DFT (PBE) run on tetragonal Zr2CN (P4/mmm, tetragonal) (remark: doubtful: it includes the strain energy of another functional's geometry) finished: ZrC–ZrN mixing energy (Fm-3m endmembers as reference) = -48.40 meV per atom